{"formula": "the gas-phase reaction SiBr(CH3)3 → C2H6 + SiBrCH3", "xc": "ωB97M-V//PBE0-D3(BJ)", "remark": "not checked against measurements", "enthalpy of reaction at 298 K [kJ/mol]": 241.7}
{"formula": "gas-phase reaction Sn(OEt)4 → Sn(OH)(OEt)3 + C2H4", "xc": "r2SCAN-D4//PBE0-D3(BJ)", "remark": "not checked against measurements", "enthalpy of reaction at 298 K [kJ/mol]": 64.1}
{"formula": "gas-phase reaction Ti(NHtBu)4 → Ti(NH2)(NHtBu)3 + Me2C=CH2", "xc": "ωB97M(2)//PBE0-D3(BJ)", "remark": "not checked against measurements", "enthalpy of reaction at 298 K [kJ/mol]": 71.2}
{"formula": "gas-phase reaction Al(CH3CH(CH2)CH3)2(CH3O) → Al(CH3CH(CH2)CH3)2 + CH3O", "xc": "CCSD(T)//PBE0-D3(BJ)", "remark": "not checked against measurements", "enthalpy of reaction at 298 K [kJ/mol]": 490.1}
{"formula": "the gas-phase reaction SiH3(NEt2) → SiH4 + EtN=CHMe", "xc": "ωB97M(2)//PBE0-D3(BJ)", "remark": "not checked against measurements", "enthalpy of reaction at 298 K [kJ/mol]": 111.8}
{"formula": "gas-phase reaction SiF3(O2CH) → SiHF3 + CO2", "xc": "ωB97M-V//PBE0-D3(BJ)", "remark": "not checked against measurements", "enthalpy of reaction at 298 K [kJ/mol]": 65.9, "Δ_rG (298 K, 1 bar) [kJ/mol]": 25, "Δ_rG (500 K, 1 bar) [kJ/mol]": -3, "Δ_rG (700 K, 1 bar) [kJ/mol]": -32}
{"formula": "silyl-transfer reaction SnCl2 + SiH4 → Sn(SiH3)Cl + HCl in the gas phase", "xc": "PW6B95-D3(BJ)//ωB97X-D3(BJ)", "remark": "not checked against measurements", "ΔH_rxn at 298 K [kJ/mol]": 134.8}
{"formula": "gas-phase oxidative addition CuCp + Si2H6 → Cu(SiH3)2Cp", "xc": "r2SCAN-D4//ωB97X-D3(BJ)", "remark": "the same calculation in ωB97M-V missed its lab check on transition metals' reaction enthalpies; the bond is only partly broken in the product", "ΔH_rxn at 298 K [kJ/mol]": -168.9}
{"formula": "the gas-phase reaction Hf(CH3)2Cp2 + cyclo[OSiH2OSiH2OSiH2OSiH2] → Hf(OSiH2OSiH2OSiH2OSiH2CH3)(CH3)Cp2", "case": "second reactant: a molecular model of a siloxane ring of four Si; surface modeled: silica", "xc": "ωB97M-V//ωB97X-D3(BJ)", "remark": "not checked against measurements", "ΔH_rxn at 298 K [kJ/mol]": -96.2, "Gibbs free energy of the products relative to the reactants at 100 °C and 1 bar [kJ/mol]": -28.4, "Gibbs free energy of the products relative to the reactants at 200 °C and 1 bar [kJ/mol]": -8.6, "Gibbs free energy of the products relative to the reactants at 300 °C and 1 bar [kJ/mol]": 11.2, "Gibbs free energy of the products relative to the reactants at 400 °C and 1 bar [kJ/mol]": 31.1}
{"formula": "gas-phase reaction HCl + Si(NH2)3 → H + SiCl(NH2)3", "case": "second reactant: a molecular model of a K centre, which is a threefold Si with an unpaired electron; surface modeled: silicon nitride", "xc": "CCSD(T)//ωB97X-D3(BJ)", "remark": "not checked against measurements", "ΔH_rxn at 298 K [kJ/mol]": -70.7}
{"formula": "the gas-phase reaction Al(dmap)I2 → Al(CH3N(CH2)CH2CH(CH3)O)I + HI", "case": "dmap: 1-dimethylamino-2-propoxide", "xc": "optB88-vdW//PBE0-D3(BJ)", "remark": "not checked against measurements", "enthalpy of reaction at 298 K [kJ/mol]": 260.9}
{"formula": "gas-phase protolysis RuCp2 + HI → RuCpI + CpH", "xc": "PW6B95-D3(BJ)//ωB97X-D3(BJ)", "remark": "the same calculation in ωB97M-V missed its lab check on transition metals' reaction enthalpies", "ΔH_rxn at 298 K [kJ/mol]": 173.1}
{"formula": "vapor-phase conversion of MoOF4 and SiH2Cl2 into MoOClF3 and SiH2ClF by exchange of ligands", "xc": "r2SCAN-D4//ωB97X-D3(BJ)", "remark": "not checked against measurements", "ΔH_rxn at 298 K [kJ/mol]": -24.6}
{"formula": "gas-phase reaction CH2CHC(O)CHCHCCH → CH2CHCO + CHCHCCH", "xc": "ωB97M(2)//PBE0-D3(BJ)", "remark": "not checked against measurements", "enthalpy of reaction at 298 K [kJ/mol]": 408.5}
{"formula": "the gas-phase reaction SbH2(NEtMe) → SbH + HNEtMe", "xc": "r2SCAN-D4//PBE0-D3(BJ)", "remark": "not checked against measurements", "enthalpy of reaction at 298 K [kJ/mol]": 68.3}
{"formula": "gas-phase reaction Ru(EtCp)Et(CO)2 + SiH4 → Ru(EtCp)H(CO)2 + SiH3Et", "xc": "r2SCAN-D4//PBE0-D3(BJ)", "remark": "not checked against measurements", "enthalpy of reaction at 298 K [kJ/mol]": -61.1}
{"formula": "the gas-phase ligand exchange TaI5 + Zn(C2H5)2 → Ta(C2H5)I4 + Zn(C2H5)I", "xc": "PW6B95-D3(BJ)//ωB97X-D3(BJ)", "remark": "not checked against measurements", "ΔH_rxn at 298 K [kJ/mol]": -60.9}
{"formula": "gas-phase reaction Ta(OEt)5 + SiH4 → TaH(OEt)4 + SiH3(OEt)", "xc": "CCSD(T)//PBE0-D3(BJ)", "remark": "not checked against measurements", "enthalpy of reaction at 298 K [kJ/mol]": 55.4}
{"formula": "gas-phase reaction SiMeCl3 + H2O → SiCl3(OH) + CH4", "xc": "ωB97M-V//PBE0-D3(BJ)", "enthalpy of reaction at 298 K [kJ/mol]": -88.9, "Δ_rG (298 K, 1 bar) [kJ/mol]": -89, "Δ_rG (500 K, 1 bar) [kJ/mol]": -88, "Δ_rG (700 K, 1 bar) [kJ/mol]": -88}
{"formula": "gas-phase reaction CH3CH(CH3)CH(CH3)CH3 → 2 CH3CHCH3", "xc": "CCSD(T)//PBE0-D3(BJ)", "remark": "not checked against measurements", "enthalpy of reaction at 298 K [kJ/mol]": 352.4}
{"formula": "gas-phase reaction GeH3(SiMe3) → GeH2 + SiHMe3", "xc": "ωB97M-V//PBE0-D3(BJ)", "remark": "not checked against measurements", "enthalpy of reaction at 298 K [kJ/mol]": 154.8, "Δ_rG (298 K, 1 bar) [kJ/mol]": 110, "Δ_rG (500 K, 1 bar) [kJ/mol]": 80, "Δ_rG (700 K, 1 bar) [kJ/mol]": 49}
{"formula": "gas-phase reaction Al(C2H5)2(CH3O) → Al(C2H5)(CH3O) + C2H5", "xc": "rev-vdW-DF2//PBE0-D3(BJ)", "remark": "not checked against measurements", "enthalpy of reaction at 298 K [kJ/mol]": 294.4}
{"formula": "gas-phase reaction Si(CH3)3(NHSi(CH3)3) + cyclo[OSiH2OSiH2] → Si(CH3)3(NHSiH2OSiH2OSi(CH3)3)", "case": "second reactant: a molecular model of a siloxane ring of two Si; surface modeled: silica", "xc": "PBE0-D3(BJ)//ωB97X-D3(BJ)", "remark": "not checked against measurements", "ΔH_rxn at 298 K [kJ/mol]": -162.1}
{"formula": "vapor-phase oxidative addition (OA) step Ir(CH2CHCH2)(CO)3 + Si2H6 → Ir(CH2CHCH2)(SiH3)2(CO)3", "xc": "ωB97M-V//ωB97X-D3(BJ)", "remark": "this method missed its lab check on transition metals' reaction enthalpies", "ΔH_rxn at 298 K [kJ/mol]": -91.1, "Gibbs free energy of the products relative to the reactants at 100 °C and 1 bar [kJ/mol]": -32.4, "Gibbs free energy of the products relative to the reactants at 200 °C and 1 bar [kJ/mol]": -16.1, "Gibbs free energy of the products relative to the reactants at 300 °C and 1 bar [kJ/mol]": 0.1, "Gibbs free energy of the products relative to the reactants at 400 °C and 1 bar [kJ/mol]": 16.3}